DFT results

Within r2SCAN, interstitial N (N(i)) in baddeleyite (zirconia) (charge +3, atom: Zr with 7 O at 2.00 to 2.34 Å and 1 N at 2.70 Å, 2.7 Å from the defect) is found to have a ground-state Bader charge of Zr of 2.60 e and a shift in the QTAIM atomic charge of Zr from its value in the defect-free crystal of -0.06 e.
Within r2SCAN, Ti on Hf's site in HfZrO4 in Pc (polar orthorhombic phase, Hf and Zr in alternate (001) planes, charge 0) is found to have a Bader charge on a single Zr atom at 4.0 Å from the defect centre of 2.67 e and a Bader charge on a single O atom at 4.4 Å from the defect centre of -1.34 e.